Computed values

polar o-ZrO2 co-doped with cation-site Sc (3.12%) and anion-site Cl (1.56%), stress-free, one quasi-random Zr31ScO63Cl cell, uniform polarization reversal with oxygen crossing the cation planes, through Pbcm by DFT-LDA (remark: not checked against measurements) -> ΔEsw (switching barrier) 116.6 meV per formula unit, relative energy of the reversed state (initial state = 0, dopants not redistributed) 0.0 meV per formula unit, ferroelectric polarization Ps along c, half of the total reversal 2P_s 63.6 μC cm⁻²
zincblende SeZn (space group F-43m), point defect Cu_Zn, charge -1, atom: Zn with 4 Se at 2.42 to 2.47 Å, 4.0 Å from the defect by PBEsol ΔSCF on r2SCAN geometries (remark: such values missed their lab check, which had only other elements) -> Zn 2p core-electron binding energy shift (ΔCEBE) relative to the pristine lattice -0.38 eV
Mo3Si (space group Pm-3n), Hf migration by the vacancy mechanism, on Mo's site, paired with a vacancy of Mo by PBEsol on r2SCAN geometries (remark: not checked against measurements; activation energies built on it missed their lab check) -> migration energy for three-dimensional diffusion 3.60 eV, E_saddle,max (solute hops) − E_min (solute–vacancy pair) 3.60 eV
Al(CH3)2 adsorbed on the Al/Ni-terminated (110) surface of NiAl at an acetylacetonate precoverage of 2.4 nm⁻², 1.64 nm² cell, acac: acetylacetonate by r2SCAN+rVV10//rev-vdW-DF2 (remark: the same calculation in rev-vdW-DF2 missed its lab check on clean surfaces; the clean surface's cell may differ in width) -> change in adsorbate binding energy from the clean surface (positive = weakened, negative = strengthened) -0.16 eV
gaseous Hf(OMe)4(thf)⁺, doublet, cation of: tetramethoxo(tetrahydrofuran)hafnium by ωB97X-D3(BJ) -> highest Hirshfeld spin population on any one OMe ligand 0.94, Hirshfeld spin population on the tetrahydrofuran ligand 0.00
amorphous ternary oxide containing gallium and zinc in a mole ratio of 1 to 5, O atom (of a hydroxyl; neighbours Ga at 1.93 Å (which has 4 O), Zn at 2.13 Å (4 O), Zn at 2.19 Å (4 O); H at 0.993 Å; 0.99 Å from the defect) at interstitial H (charge +1; as a hydroxyl; nearest metals Zn at 2.4 Å, Ga at 2.5 Å, Zn at 2.6 Å, Ga at 2.6 Å and Zn at 2.8 Å) by HSE06 on r2SCAN geometries (remark: such values missed their lab check; a learned potential made the glass) -> oxygen-17 quadrupolar coupling C_Q -4.52 MHz, electric-field-gradient (EFG) asymmetry η 0.63
isolated Ti adatom on Ta(110) under 3% biaxial tensile strain by r2SCAN+rVV10 (remark: this method missed its lab check on metal adatoms; functionals disagree on its spin) -> adatom binding energy relative to the free atom (negative = bound) -4.613 eV
one Mn adatom on adsorbate-free wurtzite ZnO(10-10), unreacted with the surface by HSE06+D3(BJ)//r2SCAN+rVV10 (remark: the same calculation in r2SCAN+rVV10 missed its lab check; the intact adatom is only metastable) -> atomic binding energy to the surface, referenced to the atom in vacuum (positive if bound) 1.96 eV
amorphous Ga2O3, reaction Ga-O + H2 → Ga-H + H-O of one molecule with one Ga-O bond, at one 1.78 Å bond picked for a low transition state and for a low product, with the attacked Ga bonded to 4 O, and the leaving O to 2 Ga at an angle of 140° to the bond by r2SCAN+rVV10 (remark: a learned potential made the glass; reducing the cations instead may be far more favourable; the attacked bond doesn't fully break) -> zero-point energy (ZPE) contribution to the transition state energy, referenced to the isolated molecule and the empty glass 0.10 eV
thermal Co ALD on Co(0001) using Co(Me-amd)2 followed by O3, doses: 10 Pa for 2 s then 100 Pa for 10 s, with 5 s purges, Me-amd: N,N'-dimethylacetamidinate by a mean-field microkinetic model on rev-vdW-DF2 (worse than guessing on published processes) (remark: this model missed its lab check; the growth of metal is probably false, as such processes give oxides; may miss an oxide, with no Hubbard U; the model has no sink for the precursor's carbon, so any that stays limits growth; no sign that the precursor is stable; saturation is unsure, as dense layers rebuild the surface; rests on which adsorbates are assumed to crowd each other; the precursor may go on decomposing, so the real window may end far lower; the film may be impure) -> top of the ALD temperature window over a 50 to 400 °C sweep 400 °C
diamond cubic Si, Cr_i-Au_Si associate, charge +1, spin 1, about C3v symmetry, nucleus: Si with 4 Si at 2.36 Å, 6.1 Å from the atom with the most spin, mean of 6 alike by PBEsol on HSE06 geometries (remark: may be spin-contaminated) -> atomic spin population (Voronoi partitioning) -0.016 electrons
a-La2O3, reaction La-O + HBr → La-Br + H-O of one molecule with one La-O bond, at one 2.48 Å bond picked as typical, with the attacked La bonded to 7 O, and the leaving O to 4 La at angles of 93°, 98° and 103° to the bond, in the product by r2SCAN+rVV10 (remark: a learned potential made the glass; other bonds change too; the molecule falls apart with no barrier; the attacked bond doesn't fully break) -> net Bader charge of the lanthanum atom under attack 2.03 e, Bader charge of the leaving oxygen -1.32 e, partial charge (Bader) on the molecule's Br -0.72 e, Bader effective charge of the H atom that undergoes transfer 0.56 e
(101) surface of α-cristobalite SiO2 with 4.9 Q³ silanols per nm², reaction O-SiHCl2* + H2O → O-SiCl2(OH)* + H2 (co-reactant's ligand exchange; following O-H* + SiHCl3 → O-SiHCl2* + HCl; the grafted Si is bonded to one O of the surface), 1.63 nm² cell by transition-state theory on RPBE//r2SCAN+rVV10 (remark: r2SCAN+rVV10 missed its lab check on barriers) -> log10 of the gas-surface reaction rate per available site (s⁻¹) at a reactant partial pressure of 1 Torr and 100 °C -15.8, log10 of the gas-surface reaction rate per available site (s⁻¹) at a reactant partial pressure of 1 Torr and 200 °C -12.4, log10 of the gas-surface reaction rate per available site (s⁻¹) at a reactant partial pressure of 1 Torr and 300 °C -10.2, log10 of the gas-surface reaction rate per available site (s⁻¹) at a reactant partial pressure of 1 Torr and 400 °C -8.6, base-10 log of the elementary-step rate constant, in s⁻¹, from the adsorbed initial state at 100 °C -9.4, base-10 log of the elementary-step rate constant, in s⁻¹, from the adsorbed initial state at 200 °C -5.1
polar orthorhombic (Pca21) Hf0.5Zr0.5O2 with Al on 3.12% of the cation sites and P on 3.12% of the cation sites, stress-free, one quasi-random Hf15Zr15AlPO64 cell by r2SCAN+rVV10 -> mass density 7.922 g/cc, ω_eff of the polar phonons 298 cm-1
fluorinated (-111) facet of m-HfO2 (θ_F = 18.3 nm⁻²), C atom (bonded to H, O and 2 C) of intact adsorbed AlMe2(OiPr), coverage 0.76 per nm² by r2SCAN+rVV10 (remark: the surface is metastable, as it has a lower form; a bond of the surface opens) -> r(C-H) 1.09 Å, r(C-O) 1.47 Å, length of the shortest carbon–carbon bond 1.51 Å, longest C-C bond distance 1.52 Å, height above the topmost non-hydrogen atom of the adsorbate-free surface 2.5 Å
Al2Pt (space group Fm-3m), freestanding nanowire (growth direction [110], diameter 0.76 nm), 11 atoms per repeat, as Al7Pt4, 300 K, current along the wire by RPBE on rescaled r2SCAN geometries (remark: not checked against measurements; very sensitive to the Fermi level; run without spin, though it may be magnetic) -> ballistic conductance at E − EF = -0.2 eV 1.81 G₀, ballistic conductance at E − EF = -0.1 eV 1.46 G₀, ballistic conductance at E − EF = +0.1 eV 4.67 G₀, ballistic conductance at E − EF = +0.2 eV 3.60 G₀